compound  symmetry  case  method  remark  result
wurtzite AlN  P63mc  N on Al's site, charge -2, spin 1, about Cs symmetry  HSE06 hybrid DFT  -  integrated spin density summed over all Al sites 0.13 electrons; integrated spin density summed over all N sites 1.87 electrons
wurtzite GaN with Ca on 8.33% of the cation sites and Si on 8.33% of the cation sites  -  stress-free, one quasi-random Ga40Ca4Si4N48 cell, lowest unconstrained path found for polarization reversal in 48 formula units  DFT-LDA  not checked against measurements  ferroelectric switching barrier 96.1 meV per formula unit
antipolar orthorhombic (Pbca) ZrO₂ with Ge on 6.25% of cation sites and uncompensated O vacancies on 1.56% of O sites  -  zero external stress, random alloy modelled by one Zr₃₀Ge₂O₆₃ SQS  r2SCAN+rVV10  -  effective coordination number (ECN) of Ge 4.4; average bond length of Ge 1.968 Å; effective coordination number (ECN) of Zr 6.7; average bond length of Zr 2.144 Å; effective coordination number (ECN) of O 3.3; average bond length of O 2.130 Å
amorphous InZnO_x (In/Zn = 5/1)  -  In atom (neighbours O at 2.06, 2.07, 2.13 and 2.16 Å; H at 1.83 Å; nearest metal Zn at 3.04 Å; 1.83 Å from the defect) at an O vacancy holding two H (charge 0; as two H on metals; the missing O was bonded to 3 In; nearest metals In at 2.0 Å, In at 2.1 Å, In at 2.3 Å, In at 2.8 Å and In at 3.3 Å)  HSE06 on r2SCAN geometries  such values missed their lab check, which had only other elements; a learned potential made the glass  C_Q(¹¹⁵In) 304 MHz; EFG asymmetry parameter η 0.68
gaseous TiCp(NH2)⁻  -  anion of: amido(cyclopentadienyl)titanium  ωB97M-V//ωB97X-D3(BJ)  a ground state's spin is unsure; spin-contaminated; more diffuse functions might bind the anion more; the ion is at best metastable  ground-state 2S + 1 value 2
InGaZnO₄ (amorphous, quench rate = 270 K/ps)  -  O atom (bonded to 3 In and 1 Ga at 1.87 to 2.53 Å), defect-free quenched configuration #2  LAK on r2SCAN geometries  such values missed their lab check; a learned potential made the glass  ¹⁷O C_Q 2.86 MHz
Mn segregated at the fcc Cu Σ5 (210)[001] symmetric tilt GB  -  occupying Cu lattice sites, 7.0 solutes per nm²  DFT-LDA  -  Mn impurity moment 3.71 Bohr magnetons
CuAu-I ordered InGaAs2  P-4m2  vacancy of Ga, net spin 1 μB at charge -2 and 0 μB at charge -3  DD-r2SCAN  -  (2−/3−) CTL above the VBM 0.59 eV; (2−/3−) CTL below the CBM 0.06 eV
SiBr₂Cl(ads) → SiBr₂(ads) + Cl(ads) on TiSi(210) (Si termination, b < c < a setting)  -  -  harmonic transition-state theory on RPBE//rev-vdW-DF2  -  log₁₀ of the forward rate constant k_f (s⁻¹) at 200 °C 10.7; log₁₀ of the forward rate constant k_f (s⁻¹) at 300 °C 11.0; log₁₀ of the forward rate constant k_f (s⁻¹) at 400 °C 11.3; log10 of the reverse rate constant in s⁻¹ at 300 °C, per site at unit coverages 9.9
the reaction AlCl3* → AlCl2* + Cl* on Al-terminated θ-CuAl2(001)  -  -  harmonic transition-state theory on RPBE//rev-vdW-DF2  -  log₁₀ of the forward rate constant k_f (s⁻¹) at 200 °C 10.2; log₁₀ of the forward rate constant k_f (s⁻¹) at 300 °C 10.7; log₁₀ of the forward rate constant k_f (s⁻¹) at 400 °C 11.0; log10 of the reverse rate constant in s⁻¹ at 300 °C, per site at unit coverages 10.2; log10 of the reaction probability per incident gas molecule at 300 °C 0.0
aqueous-phase reaction of OH⁻ with SiH₂(OH)-SiF₃ (Si cluster model) that breaks the Si-Si bond  -  3 added explicit waters, c(etchant) = 1 mol/L, direct no-adduct path instead of the lowest path located  DLPNO-CCSD(T)/CBS//B3LYP-D4 plus ωB97M-V/SMD solvation  this method missed its lab check  free energy of activation ΔG_act (25 °C, max. rise from reactants or any prior minimum) 66.4 kJ mol⁻¹
PH adsorbed on Si-terminated NiSi2(111)  -  -  rev-vdW-DF2  -  Bader charge on the adsorbate (net) -0.51 e; adsorption-induced work function shift Δφ for a surface area of 1.15 nm² per adsorbate -0.06 eV; maximum harmonic vibrational wavenumber of the adsorbate 2202 1/cm
SiH₂Cl* decomposition to SiH₂* + Cl* on the Si termination of C49-TiSi₂(021) in the a < c < b cell setting  -  -  harmonic transition-state theory on optB88-vdW//rev-vdW-DF2  the same calculation in rev-vdW-DF2 missed its lab check on barriers  log₁₀ of the forward rate constant k_f (s⁻¹) at 200 °C 5.7; log₁₀ of the forward rate constant k_f (s⁻¹) at 300 °C 6.9; log₁₀ of the forward rate constant k_f (s⁻¹) at 400 °C 7.7; log10 of the reverse rate constant in s⁻¹ at 300 °C, per site at unit coverages 5.0
Ta((CH3)3CN)(CH3NCH2)(N(CH3)2)2 adsorbed on Al-terminated Al3Ta(110)  -  -  rev-vdW-DF2  -  Bader charge on the adsorbate (net) -2.06 e; adsorption-induced work function shift Δφ for a surface area of 1.86 nm² per adsorbate -0.62 eV; maximum harmonic vibrational wavenumber of the adsorbate 3085 1/cm
dissociative electron capture by gaseous NbO₂(OH) to give NbO(OH)⁻ and atomic oxygen  -  -  CCSD(T)//ωB97X-D3(BJ)  not checked against measurements; some of this molecule's thresholds have a large triples correction; a ground state's spin is unsure  0 K thermochemical limit for the reaction 5.77 eV
reaction CCHCCHO* + O* → CCHCCO* + OH* on the Ru(101̄5) surface  -  -  RPBE//rev-vdW-DF2  not checked against measurements  surface reaction energy ΔE, each adsorbate in its own cell 0.43 eV
amorphous Al₂O₃ film surface with an areal OH density of 7.2/nm²  -  tricarbonyl(trimethylenemethane)ruthenium adsorbed on a full inhibitor layer of bis(dimethylamino)dimethylsilane (bound by SiMe2(NMe2)2 + H* → SiC4H12N* + C2H7N; 1.8 per nm²), less one molecule per cell,, at a gas pressure of 10 Pa, in a 1.11 nm² simulation cell  transition-state theory on r2SCAN+rVV10  not checked against measurements; one patch of a glass that a learned potential made; the slab has a lower form; with estimated vibrations  log10(equilibrium coverage) of the molecularly adsorbed species at 250 °C, as a fraction of sites and with reactions neglected -6.7
monoclinic HfO2  P21/c  C on O's site next to interstitial H, charge 0, spin 1/2, on the O site with 3 Hf at a mean 2.08 Å, about C1 symmetry, nucleus: C with 1 H at 1.10 Å and 3 Hf at 2.18 to 2.30 Å, part of the defect and with the most spin  DD-PBE0 on HSE06 geometries  this charge is never the stable one  isotropic ¹³C hyperfine coupling constant 48.6 MHz; dipolar part of the ¹³C hyperfine interaction, (A∥ − A_iso)/2 63.6 MHz; N↑ − N↓ in the atom's Voronoi cell 0.684 electrons
gas-phase reaction Si(CH3)3(N(CH3)2) + Si(O)(OSiH3)3 → Si(CH2)(CH3)2(N(CH3)2) + Si(OH)(OSiH3)3  -  second reactant: a molecular model of a non-bridging oxygen, which is an Si-O radical; surface modeled: silica  PW6B95-D3(BJ)//ωB97X-D3(BJ)  not checked against measurements  ΔH‡ (298 K, doublet path, vs. separated reactants) -37.7 kJ mol⁻¹
interstitial H near the interface of SiO2 on Si(001) (model 3)  -  8.3 Å into the Si from interface 1, bonded to 2 Si at charge +1, bonded to 1 Si at charge -1  HSE06 hybrid DFT  one site in one model  total spin magnetization in charge state +1 0.00 Bohr magnetons; d_min of the H atom (bond to Si, q = +1) 1.589 Å; atomic charge of H in the intrinsic atomic orbital basis, charge state +1 -0.13 e
C₃H₃N₂⁻ binding to [In(H₂O)₆]³⁺ in water (giving [In(C₃H₄N₂)(OH)(H₂O)₄]²⁺ + H₂O)  -  ligand, in any protonation state: imidazole  ωB97M-V/SMD//B3LYP-D4 with 12 explicit outer waters plus a DLPNO-CCSD(T) correction found without them  the same calculation in ωB97M-V/SMD missed its lab check; the method's mean absolute error on like measurements is 2.3 log units  binding constant expressed as log10 K at 25 °C 16.9
iridium (Ir)  Fm3̄m  vacancy-mediated migration of aluminum, replacing iridium, with an iridium-site vacancy as its partner  r2SCAN meta-GGA  -  Bader charge of Al in the lowest-energy configuration 2.27 e; m_Al, lowest-energy state 0.0 Bohr magnetons; defect relaxation volume in the ground state -5.5 Å³; closest Al-Ir contact in the lowest-energy structure 2.66 Å
interstitial N at the coincidence interface of Al3Sc(111) with two sheets of graphene  -  most stable site, one solute atom per 0.87 nm², matched at 3:16 surface cells, rotated by 30°, graphene strained by 1.8% and 1.8%  r2SCAN+rVV10  an idealized interface, with no sites tried inside the graphene  distance between the nitrogen solute and its closest aluminum neighbor 2.00 Å; distance between the nitrogen solute and its closest scandium neighbor 2.12 Å; Q_Bader(N solute) -2.64 e; on-site moment of the N solute by Hirshfeld population analysis 0.00 Bohr magnetons; Voronoi volume of the N solute 9.1 Å³
SiOCH model surface of methylated a-SiO₂ (2.8 Si-CH₃/nm², 1.4 OH/nm²)  -  reaction [C2H3O2]* + RuCp2 → C5H5* + [C2H3O2]Ru(C5H5) (RuCp2 = bis(cyclopentadienyl)ruthenium) at a full inhibitor layer of acetic acid (bound by AcOH + OH* → C2H3O2* + H2O; 0.7 per nm²), lateral cell area: 1.45 nm²  r2SCAN+rVV10  not checked against measurements; one patch of a glass that a learned potential made; the slab may have a lower form  ΔE, separated reactants → separated products 2.81 eV